Relaxed structures from a DFT study of these cases:
- a Ga dangling bond (backed by three N) with Ge in place of the Ga near the interface of HfO2 on GaN(0001)
- a Ga dangling bond (backed by three N) near the interface of HfO2 on GaN(0001)

They can include metastable forms and reference structures, such as a clean host or a free molecule. Learned potentials proposed many of the starting structures, and made any amorphous part.

A periodic cell (Ga74GeH3Hf36N75O73, charge -4), relaxed in r2SCAN:
262
Lattice="11.4785 0 0 -0.4415 11.47 0 0.3635 -0.1144 23.3649" pbc="T T T"
N 8.907 2.551 0.047
N 1.793 7.104 0.036
N 6.681 0.383 0.082
N 5.778 3.313 0.066
N 2.638 3.82 0.13
N 10.837 4.677 0.11
Ga 1.247 5.224 0.09
N 4.877 6.318 0.093
N 10.207 7.856 0.108
N 0.958 10.244 0.122
N 0.513 1.545 0.192
N 6.962 8.599 0.209
N 4.145 9.309 0.196
N 7.965 5.615 0.28
N 9.281 10.889 0.342
N 3.646 0.905 0.384
Ga 4.342 4.504 0.718
Ga 0.535 8.405 0.701
Ga 8.769 9.044 0.734
Ga 8.44 0.814 0.779
Ga 10.695 2.888 0.803
Ga 7.529 3.754 0.768
Ga 9.802 6.085 0.835
Ga 3.488 7.547 0.819
Ga 5.804 10.042 0.83
Ga 2.768 10.539 0.765
Ga 5.354 1.586 0.878
Ga 2.216 2.147 0.894
Ga 6.578 6.827 0.942
Ga -0.385 11.353 0.998
N 7.535 3.793 2.75
N 4.415 4.543 2.719
N 1.323 5.299 2.742
N 0.469 8.376 2.706
N 8.834 9.115 2.734
N 8.423 0.744 2.755
N 5.336 1.519 2.815
N 2.221 2.217 2.841
N 10.631 2.979 2.78
N 9.73 6.084 2.782
N 3.539 7.591 2.776
N 5.785 9.954 2.797
N 2.69 10.64 2.766
N 6.62 6.833 2.851
N 11.056 11.389 2.896
Ga 6.665 0.253 3.432
Ga 3.56 0.959 3.419
Ga 8.862 2.523 3.411
Ga 5.752 3.318 3.403
Ga 2.622 4.059 3.353
Ga 11.091 4.795 3.364
Ga 7.979 5.566 3.43
Ga 4.834 6.306 3.416
Ga 1.749 7.042 3.355
Ga 10.188 7.873 3.377
Ga 7.083 8.64 3.415
Ga 4.01 9.378 3.388
Ga 0.94 10.112 3.427
Ga 9.262 10.893 3.415
Ga 0.461 1.731 3.464
N 2.657 4.051 5.349
N 10.165 7.877 5.345
N 6.65 0.237 5.377
N 3.552 0.984 5.378
N 0.448 1.75 5.407
N 8.838 2.521 5.377
N 5.75 3.308 5.362
N 11.031 4.809 5.362
N 7.953 5.58 5.385
N 4.858 6.338 5.37
N 1.766 7.11 5.354
N 7.082 8.635 5.375
N 3.999 9.395 5.352
N 0.902 10.15 5.38
N 9.273 10.917 5.369
Ga 8.414 0.731 6.021
Ga 5.32 1.517 5.992
Ga 2.224 2.283 6.004
Ga 10.606 3.04 6.024
Ga 7.511 3.798 6.023
Ga 4.401 4.563 6.013
Ga 1.325 5.319 5.994
Ga 9.728 6.096 6.005
Ga 6.618 6.855 6.022
Ga 3.53 7.615 5.993
Ga 0.444 8.367 6.016
Ga 8.849 9.136 6.026
Ga 5.756 9.915 5.996
Ga 2.67 10.664 5.998
Ga 11.046 11.427 6.006
N 5.325 1.523 7.932
N 3.539 7.634 7.944
N 5.754 9.931 7.94
N 2.655 10.679 7.942
N 11.48 -0.024 7.956
N 8.416 0.721 7.968
N 2.215 2.301 7.956
N 10.602 3.038 7.981
N 7.502 3.802 7.978
N 4.395 4.582 7.958
N 1.304 5.339 7.961
N 9.699 6.118 7.963
N 6.611 6.876 7.986
N 0.412 8.387 7.968
N 8.848 9.156 7.978
Ga 3.55 1.014 8.537
Ga 6.636 0.239 8.589
Ga 0.463 1.752 8.601
Ga 8.831 2.51 8.592
Ga 5.704 3.316 8.621
Ga 11.014 4.849 8.633
Ga 7.946 5.599 8.614
Ga 4.831 6.346 8.637
Ga 1.764 7.125 8.597
Ga 7.082 8.679 8.622
Ga 3.994 9.416 8.586
Ga 0.879 10.17 8.587
Ga 2.636 4.099 8.669
Ga 10.137 7.877 8.685
Ga 9.299 10.921 8.662
N 3.568 1.025 10.448
N 6.648 0.255 10.527
N 8.816 2.48 10.543
N 5.669 3.343 10.549
N 1.775 7.192 10.508
N 4.012 9.469 10.531
N 0.872 10.194 10.52
N 0.478 1.751 10.563
N 2.606 4.131 10.607
N 10.907 4.843 10.574
N 7.894 5.604 10.564
N 4.809 6.384 10.595
N 7.104 8.731 10.561
N 9.315 10.91 10.628
N 10.104 7.89 10.667
Ga 5.315 1.547 11.143
Ga 2.288 2.313 11.1
Ga 10.6 3.034 11.078
Ga 7.45 3.778 11.079
Ga 6.591 6.941 11.09
Ga 3.513 7.707 11.149
Ga 2.649 10.735 11.074
Ga 8.393 0.693 11.188
Ga 0.445 8.415 11.177
Ga 5.746 9.994 11.248
Ga 11.532 -0.03 11.299
Ga 1.176 5.413 11.429
Ga 9.612 6.097 11.379
Ga 4.312 4.667 11.486
Ge 8.821 9.169 11.59
O 5.346 1.336 12.937
O 10.653 2.75 12.936
O 7.773 3.694 12.909
O 6.503 7.074 12.927
O 2.559 10.914 12.879
O 2.488 2.16 12.953
O 3.485 7.94 13.046
O 0.748 8.515 13.021
O 8.352 0.657 13.115
O 5.319 4.372 13.114
O 3.063 5.255 13.148
O 5.722 10.041 13.113
O 0.338 -0.004 13.168
O 9.05 6.12 13.221
Hf 1.779 6.784 13.732
Hf 0.785 1.887 13.973
Hf 8.921 2.476 13.993
Hf 6.942 5.336 13.987
Hf 3.921 0.813 14.127
Hf 5.198 8.205 14.149
Hf 1.318 10.039 14.35
O 0.113 5.886 14.656
Hf 6.971 11.121 14.66
Hf 4.112 4.61 14.795
O 5.18 6.313 14.781
O 6.915 9.043 14.952
Hf 9.67 6.208 15.144
O 1.962 0.772 15.182
O 8.984 4.141 15.159
O 3.179 10.425 15.162
O 1.477 3.278 15.264
O 10.482 1.857 15.436
O 5.629 0.389 15.514
O 7.787 1.674 15.54
O 4.13 2.506 15.491
O 2.588 5.916 15.475
O 1.55 8.209 15.467
O 6.135 4.169 15.657
O 7.684 6.44 15.722
O -0.044 10.162 15.845
O 8.626 10.7 15.888
O 4.387 8.461 16.139
O 9.808 7.979 16.245
Hf 0.867 4.891 16.294
Hf 10.765 0.17 16.677
Hf 6.056 2.232 16.662
Hf 7.866 8.776 16.653
O 10.189 5.256 16.918
Hf 4.285 10.459 16.856
Hf 2.535 2.157 16.965
Hf 9.467 3.2 17.034
Hf 3.01 7.27 16.951
O 6.328 10.168 17.128
O 4.679 5.77 17.177
Hf 0.077 8.602 17.231
O 2.556 4.241 17.282
Hf 6.779 5.482 17.418
O 0.835 6.6 17.493
O 0.889 1.151 17.578
O 7.568 3.466 17.576
O 11.561 3.587 17.639
O 3.571 0.503 17.705
O 2.077 8.972 17.885
O 6.84 7.523 17.95
O 9.87 1.44 18.08
O 4.532 2.846 18.085
O 10.668 10.223 18.233
O 6.101 0.877 18.288
Hf 3.868 4.75 18.711
O 8.235 9.552 18.668
O 8.524 5.845 18.754
O 4.472 9.821 18.834
Hf 10.802 5.627 18.94
O 3.184 6.794 18.976
O 10.528 7.655 19.11
Hf 11.613 2.263 19.196
O 5.899 4.915 19.236
Hf 6.406 10.556 19.171
O 2.295 2.587 19.287
O 10.075 3.707 19.549
Hf 4.281 1.226 19.59
Hf 7.958 7.531 19.68
Hf 2.903 8.971 19.74
O 1.224 5.166 19.967
Hf 9.65 10.517 19.955
O 8.347 0.191 20.437
O 11.4 0.617 20.371
O 2.352 10.745 20.385
O 6.436 8.923 20.456
O 5.699 0.103 20.719
O 5.523 2.549 20.674
O 1.264 7.97 20.726
O 3.853 4.738 20.841
O 9.03 8.75 20.975
O 10.153 5.895 21.064
O 7.904 3.458 21.242
Hf 6.131 4.449 21.151
Hf 2.435 6.396 21.159
O 6.92 6.451 21.17
O 3.947 7.864 21.153
O 0.256 2.97 21.253
Hf 2.216 3.449 21.332
Hf 10.807 7.894 21.322
O 11.118 9.922 21.299
O 2.931 1.508 21.414
Hf 7.049 1.36 21.511
Hf 9.972 3.923 21.618
Hf 1.448 0.001 21.666
Hf 5.737 7.989 22.032
H 3.95 0.925 22.733
H 8.23 5.733 22.653
H 9.772 10.773 22.698

A periodic cell (Ga74GeH3Hf36N75O73, charge -3, net moment 1 μB), relaxed in r2SCAN:
262
Lattice="11.4785 0 0 -0.4415 11.47 0 0.3635 -0.1144 23.3649" pbc="T T T"
N 8.937 2.582 0.026
N 6.709 0.399 0.067
N 5.785 3.328 0.051
N 2.583 3.912 0.12
N 10.98 4.709 0.078
N 4.907 6.324 0.067
N 1.808 7.022 0.057
N 10.24 7.868 0.095
N 0.991 10.243 0.095
N 0.549 1.546 0.155
N 8.015 5.612 0.241
N 6.989 8.607 0.184
N 4.163 9.315 0.185
N 3.667 0.934 0.348
N 9.309 10.901 0.327
Ga 4.364 4.521 0.705
Ga 1.294 5.251 0.706
Ga 0.564 8.413 0.684
Ga 8.794 9.057 0.731
Ga 8.472 0.828 0.765
Ga 10.727 2.895 0.766
Ga 7.546 3.763 0.761
Ga 9.845 6.088 0.798
Ga 3.528 7.554 0.82
Ga 5.834 10.049 0.821
Ga 2.793 10.557 0.752
Ga 5.385 1.59 0.872
Ga 2.241 2.167 0.865
Ga 6.623 6.833 0.921
Ga -0.353 11.351 0.983
N 8.463 0.745 2.736
N 10.674 2.983 2.747
N 7.573 3.794 2.732
N 4.446 4.545 2.701
N 1.356 5.297 2.71
N 0.511 8.373 2.688
N 8.874 9.114 2.722
N 2.727 10.64 2.747
N 5.374 1.517 2.8
N 2.26 2.223 2.812
N 9.777 6.079 2.751
N 6.662 6.831 2.829
N 3.575 7.589 2.768
N 5.822 9.954 2.781
N -0.381 11.39 2.877
Ga 6.709 0.249 3.423
Ga 3.601 0.953 3.404
Ga 0.498 1.728 3.449
Ga 8.903 2.518 3.397
Ga 5.796 3.313 3.39
Ga 2.687 4.034 3.373
Ga 11.092 4.782 3.383
Ga 8.021 5.567 3.416
Ga 4.882 6.309 3.41
Ga 1.796 7.075 3.374
Ga 10.225 7.871 3.37
Ga 7.122 8.64 3.407
Ga 4.053 9.384 3.385
Ga 0.979 10.114 3.421
Ga 9.301 10.893 3.409
N 5.807 3.291 5.347
N 2.704 4.044 5.344
N 1.813 7.093 5.348
N 10.216 7.866 5.344
N 6.703 0.219 5.37
N 3.602 0.969 5.359
N 0.496 1.742 5.394
N 8.899 2.509 5.365
N 11.092 4.799 5.357
N 8.015 5.575 5.372
N 4.911 6.334 5.364
N 7.129 8.628 5.365
N 4.047 9.382 5.351
N 0.952 10.139 5.378
N 9.323 10.909 5.365
Ga 8.464 0.722 6.019
Ga 5.373 1.495 5.973
Ga 2.274 2.254 5.981
Ga 10.659 3.028 6.03
Ga 7.577 3.789 5.998
Ga 4.471 4.553 5.988
Ga 1.377 5.313 6.002
Ga 9.783 6.087 6.011
Ga 6.679 6.85 6.01
Ga 3.579 7.606 5.996
Ga 0.492 8.359 6.019
Ga 8.892 9.129 6.019
Ga 5.807 9.9 6.002
Ga 2.722 10.653 5.996
Ga 11.092 11.419 6.002
N 5.385 1.484 7.92
N 2.278 2.259 7.936
N 4.486 4.559 7.94
N 2.716 10.662 7.95
N 11.533 -0.031 7.963
N 8.468 0.71 7.979
N 10.669 3.036 8.009
N 7.585 3.788 7.957
N 1.378 5.322 7.979
N 9.776 6.095 7.985
N 6.679 6.862 7.981
N 3.578 7.614 7.967
N 0.479 8.369 7.988
N 8.892 9.145 7.979
N 5.805 9.901 7.959
Ga 3.618 0.988 8.541
Ga 5.807 3.267 8.547
Ga 6.693 0.206 8.596
Ga 0.527 1.74 8.605
Ga 8.894 2.494 8.595
Ga 2.724 4.042 8.562
Ga 8.008 5.583 8.603
Ga 4.906 6.343 8.603
Ga 1.816 7.107 8.621
Ga 7.136 8.653 8.645
Ga 4.045 9.396 8.601
Ga 0.939 10.167 8.576
Ga 11.094 4.836 8.658
Ga 10.183 7.875 8.669
Ga 9.35 10.906 8.656
N 3.646 0.996 10.471
N 5.819 3.25 10.483
N 2.768 4.034 10.509
N 0.934 10.185 10.52
N 6.705 0.196 10.55
N 0.56 1.749 10.592
N 8.894 2.468 10.574
N 7.987 5.58 10.565
N 4.887 6.352 10.58
N 1.797 7.114 10.621
N 10.149 7.9 10.644
N 7.15 8.684 10.606
N 4.04 9.413 10.564
N 9.369 10.894 10.632
N 11.102 4.857 10.687
Ga 2.37 2.257 11.132
Ga 10.672 3.026 11.093
Ga 7.557 3.774 11.081
Ga 0.454 8.437 11.148
Ga 2.707 10.708 11.097
Ga 8.447 0.662 11.194
Ga 5.398 1.484 11.17
Ga 4.532 4.526 11.153
Ga 1.468 5.275 11.187
Ga 6.676 6.895 11.151
Ga 3.571 7.654 11.201
Ga 11.575 -0.035 11.275
Ga 5.779 9.936 11.281
Ga 9.704 6.117 11.357
Ge 8.871 9.158 11.611
O 2.51 11.018 12.886
O 5.373 1.285 12.979
O 2.526 2.351 13.027
O 10.589 2.807 12.956
O 7.541 3.679 12.961
O 4.855 4.243 12.985
O 2.152 5.27 12.986
O 6.421 6.925 13
O 0.63 8.66 13.025
O 8.318 0.624 13.128
O 9.197 6.217 13.141
O 3.4 7.891 13.096
O 5.633 9.944 13.148
O 0.33 0.091 13.155
Hf 1.558 7.06 13.878
Hf 0.713 1.957 13.984
Hf 8.826 2.476 13.968
Hf 6.507 5.138 14.108
Hf 3.912 0.849 14.171
Hf 5.153 8.07 14.191
Hf 3.425 4.389 14.401
Hf 1.228 10.211 14.363
O 4.752 6.069 14.643
O 11.461 5.993 14.677
Hf 6.88 11.105 14.654
O 6.84 9.016 14.983
O 8.96 4.116 15.137
Hf 9.468 6.191 15.072
O 1.865 0.836 15.181
O 1.51 3.45 15.166
O 3.069 10.488 15.204
O 10.468 1.873 15.403
O 2.448 5.966 15.44
O 7.73 1.691 15.531
O 3.99 2.545 15.476
O 1.468 8.295 15.49
O 5.556 0.411 15.556
O 7.471 6.349 15.616
O 6.049 4.121 15.788
O 11.327 10.171 15.826
O 8.555 10.739 15.875
O 4.313 8.436 16.112
Hf 0.744 4.967 16.318
O 9.709 7.959 16.253
Hf 10.717 0.201 16.682
Hf 6.009 2.241 16.718
Hf 7.841 8.863 16.673
O 10.095 5.269 16.911
Hf 4.198 10.442 16.879
Hf 9.415 3.198 17.003
Hf 2.998 7.202 17.001
Hf 2.499 2.221 17.061
O 6.248 10.196 17.133
Hf 0.005 8.619 17.224
O 2.486 4.362 17.319
O 4.698 5.927 17.302
Hf 6.736 5.485 17.452
O 0.757 6.62 17.528
O 0.849 1.154 17.567
O 7.55 3.46 17.61
O 11.51 3.559 17.571
O 3.54 0.54 17.73
O 6.897 7.535 17.929
O 2.058 8.956 17.884
O 9.811 1.446 18.067
O 4.443 2.858 18.106
O 10.631 10.231 18.218
O 6.094 0.926 18.344
Hf 3.868 4.773 18.744
O 8.199 9.615 18.671
O 8.505 5.852 18.779
O 4.433 9.83 18.848
Hf 10.61 5.674 18.927
O 3.083 6.776 19.041
O 10.457 7.704 19.113
Hf 11.55 2.274 19.19
Hf 6.369 10.589 19.178
O 2.158 2.654 19.273
O 5.894 4.882 19.255
O 10.046 3.739 19.542
Hf 4.255 1.213 19.664
Hf 7.95 7.578 19.703
Hf 2.857 8.973 19.758
Hf 9.629 10.535 19.963
O 11.416 0.599 20.318
O 1.156 5.169 20.263
O 8.338 0.21 20.44
O 6.427 8.927 20.434
O 2.389 10.795 20.393
O 5.683 0.099 20.746
O 5.513 2.549 20.695
O 1.267 7.991 20.775
O 3.835 4.724 20.853
O 9.02 8.791 20.993
O 10.05 5.939 21.056
O 3.949 7.892 21.146
O 7.896 3.464 21.238
Hf 6.109 4.452 21.186
Hf 2.469 6.405 21.244
O 6.91 6.463 21.151
O 11.631 2.904 21.254
Hf 10.807 7.909 21.328
O 11.123 9.94 21.293
O 2.915 1.595 21.367
Hf 2.084 3.507 21.39
Hf 7.053 1.378 21.511
Hf 1.443 0.026 21.648
Hf 9.94 3.946 21.614
Hf 5.746 8.006 22.031
H 8.265 5.746 22.618
H 3.992 0.942 22.697
H 9.798 10.773 22.682

A periodic cell (Ga74GeH3Hf36N75O73, charge -2), relaxed in r2SCAN:
262
Lattice="11.4785 0 0 -0.4415 11.47 0 0.3635 -0.1144 23.3649" pbc="T T T"
N 8.95 2.599 0.041
N 5.778 3.373 0.047
N 6.719 0.423 0.058
N 0.573 1.579 0.147
N 2.561 3.97 0.089
N 10.975 4.722 0.115
N 4.894 6.375 0.081
N 1.831 7.019 0.111
N 10.253 7.872 0.08
N 0.999 10.251 0.088
N 8.013 5.632 0.243
N 7 8.633 0.184
N 4.167 9.343 0.19
N 9.327 10.923 0.306
N 3.672 0.971 0.352
Ga 4.37 4.564 0.707
Ga 0.559 8.428 0.695
Ga 8.814 9.075 0.717
Ga 8.482 0.845 0.769
Ga 10.732 2.906 0.798
Ga 7.548 3.783 0.766
Ga 1.257 5.259 0.786
Ga 9.836 6.106 0.813
Ga 5.841 10.079 0.83
Ga 2.8 10.588 0.76
Ga 5.396 1.624 0.862
Ga 2.245 2.194 0.882
Ga 6.634 6.855 0.931
Ga 3.552 7.598 0.875
Ga -0.339 11.381 0.972
N 8.468 0.761 2.734
N 7.575 3.813 2.734
N 4.443 4.571 2.7
N 1.355 5.315 2.744
N 0.513 8.391 2.691
N 8.881 9.133 2.711
N 2.729 10.663 2.747
N 5.38 1.539 2.791
N 2.267 2.253 2.814
N 10.678 2.999 2.766
N 9.777 6.099 2.762
N 6.664 6.853 2.833
N 3.577 7.616 2.801
N 5.824 9.975 2.782
N -0.375 11.412 2.866
Ga 6.713 0.27 3.424
Ga 3.609 0.976 3.404
Ga 8.902 2.533 3.403
Ga 5.797 3.334 3.39
Ga 2.696 4.056 3.396
Ga 11.082 4.798 3.407
Ga 8.02 5.585 3.424
Ga 4.888 6.329 3.424
Ga 1.795 7.102 3.395
Ga 10.224 7.891 3.377
Ga 7.129 8.663 3.407
Ga 4.057 9.414 3.402
Ga 0.981 10.135 3.423
Ga 9.308 10.91 3.406
Ga 0.504 1.745 3.458
N 5.806 3.307 5.346
N 10.216 7.882 5.347
N 6.704 0.235 5.368
N 3.603 0.985 5.356
N 0.499 1.755 5.397
N 8.899 2.522 5.367
N 2.705 4.06 5.356
N 11.09 4.813 5.37
N 8.013 5.59 5.376
N 4.911 6.35 5.371
N 1.812 7.109 5.359
N 7.131 8.645 5.363
N 4.048 9.401 5.36
N 0.952 10.154 5.378
N 9.326 10.924 5.361
Ga 8.464 0.734 6.018
Ga 5.373 1.509 5.972
Ga 2.276 2.266 5.986
Ga 10.659 3.038 6.035
Ga 7.576 3.802 5.998
Ga 4.473 4.569 5.993
Ga 1.375 5.328 6.011
Ga 9.78 6.104 6.016
Ga 6.68 6.867 6.012
Ga 3.58 7.623 6.002
Ga 0.49 8.376 6.023
Ga 8.892 9.146 6.019
Ga 5.809 9.916 6.005
Ga 2.721 10.67 6
Ga 11.093 11.432 6.004
N 5.382 1.492 7.917
N 2.276 2.268 7.937
N 4.484 4.57 7.941
N 11.531 -0.021 7.963
N 8.465 0.718 7.978
N 10.667 3.043 8.012
N 7.583 3.796 7.955
N 1.376 5.331 7.983
N 9.772 6.106 7.985
N 6.675 6.875 7.979
N 3.574 7.625 7.969
N 0.476 8.38 7.989
N 8.888 9.156 7.977
N 5.803 9.909 7.96
N 2.713 10.673 7.952
Ga 3.616 0.998 8.542
Ga 5.804 3.274 8.539
Ga 6.689 0.214 8.593
Ga 0.527 1.748 8.606
Ga 8.892 2.5 8.592
Ga 2.722 4.049 8.559
Ga 8.002 5.593 8.594
Ga 4.903 6.355 8.6
Ga 1.812 7.118 8.619
Ga 7.134 8.664 8.646
Ga 4.043 9.406 8.601
Ga 0.936 10.177 8.575
Ga 11.089 4.845 8.652
Ga 10.18 7.887 8.664
Ga 9.348 10.914 8.654
N 6.697 0.199 10.547
N 3.641 1.003 10.472
N 5.812 3.253 10.471
N 2.762 4.037 10.504
N 0.931 10.189 10.518
N 0.56 1.754 10.594
N 8.891 2.47 10.574
N 7.977 5.585 10.552
N 4.88 6.359 10.576
N 1.789 7.117 10.618
N 10.145 7.906 10.636
N 7.146 8.689 10.609
N 4.035 9.416 10.565
N 9.366 10.896 10.629
N 11.095 4.86 10.677
Ga 2.368 2.264 11.135
Ga 10.67 3.029 11.085
Ga 7.548 3.779 11.058
Ga 4.527 4.531 11.134
Ga 6.669 6.899 11.146
Ga 0.449 8.441 11.141
Ga 2.703 10.713 11.088
Ga 8.44 0.659 11.18
Ga 5.394 1.492 11.164
Ga 1.459 5.277 11.167
Ga 3.561 7.657 11.197
Ga 11.572 -0.032 11.269
Ga 9.696 6.122 11.328
Ga 5.773 9.939 11.282
Ge 8.868 9.16 11.61
O 10.592 2.804 12.949
O 7.512 3.667 12.935
O 2.503 11.024 12.878
O 5.366 1.293 12.974
O 2.524 2.37 13.038
O 4.834 4.235 12.968
O 2.11 5.253 12.977
O 6.402 6.914 12.996
O 0.621 8.645 13.021
O 8.302 0.604 13.121
O 9.191 6.223 13.106
O 3.38 7.878 13.096
O 0.329 0.08 13.152
O 5.622 9.941 13.151
Hf 8.811 2.466 13.913
Hf 1.535 7.04 13.877
Hf 0.705 1.936 13.984
Hf 6.475 5.121 14.086
Hf 3.915 0.836 14.164
Hf 5.132 8.05 14.186
Hf 1.23 10.196 14.348
Hf 3.387 4.361 14.367
O 4.722 6.049 14.633
Hf 6.882 11.08 14.647
O 11.437 5.972 14.681
Hf 9.436 6.179 15.033
O 6.829 8.997 14.97
O 8.94 4.104 15.073
O 1.872 0.815 15.175
O 1.501 3.412 15.204
O 3.082 10.456 15.182
O 10.461 1.841 15.376
O 2.419 5.921 15.436
O 5.565 0.402 15.547
O 7.756 1.708 15.542
O 3.988 2.534 15.475
O 1.457 8.268 15.487
O 7.443 6.339 15.604
O 6.038 4.107 15.773
O 11.327 10.153 15.809
O 8.554 10.714 15.872
O 4.302 8.395 16.125
O 9.697 7.936 16.241
Hf 0.703 4.943 16.327
Hf 10.716 0.178 16.67
Hf 6.001 2.235 16.695
Hf 7.832 8.828 16.655
Hf 9.364 3.133 16.92
O 9.999 5.243 16.87
Hf 4.201 10.412 16.858
Hf 2.506 2.215 17.048
Hf 2.984 7.147 16.994
O 6.249 10.18 17.118
Hf -0.003 8.59 17.195
O 4.654 5.864 17.301
O 2.432 4.353 17.369
Hf 6.679 5.467 17.428
O 0.712 6.587 17.527
O 0.847 1.17 17.564
O 7.532 3.458 17.599
O 11.411 3.559 17.574
O 3.549 0.523 17.711
O 6.879 7.517 17.92
O 2.047 8.912 17.866
O 9.795 1.423 18.047
O 4.429 2.841 18.107
O 10.642 10.209 18.2
O 6.112 0.92 18.334
O 8.204 9.583 18.66
Hf 3.83 4.747 18.798
O 8.429 5.825 18.799
O 4.434 9.832 18.838
Hf 10.409 5.649 18.859
O 3.078 6.739 19.055
O 10.434 7.679 19.11
Hf 11.528 2.258 19.189
Hf 6.386 10.576 19.157
O 2.13 2.698 19.305
O 5.865 4.872 19.256
Hf 4.321 1.169 19.62
O 10.072 3.734 19.604
Hf 7.917 7.601 19.716
Hf 2.856 8.941 19.713
Hf 9.648 10.489 19.949
O 11.394 0.578 20.327
O 8.357 0.179 20.42
O 6.441 8.932 20.436
O 2.357 10.735 20.354
O 5.71 0.072 20.729
O 5.545 2.523 20.681
O 1.369 5.124 20.686
O 1.349 7.899 20.824
O 3.895 4.707 20.948
O 10.067 5.913 21.049
O 9.043 8.759 21.001
O 3.998 7.929 21.112
O 7.929 3.438 21.245
Hf 6.15 4.429 21.177
O 6.905 6.468 21.165
O 11.179 9.872 21.226
O 2.96 1.503 21.324
O 11.668 2.874 21.27
Hf 10.845 7.846 21.302
Hf 2.135 3.356 21.431
Hf 2.636 6.444 21.411
Hf 7.09 1.356 21.49
Hf 1.446 -0.045 21.621
Hf 9.984 3.933 21.658
Hf 5.778 8.034 22.063
H 8.273 5.762 22.618
H 3.996 0.958 22.699
H 9.789 10.813 22.658
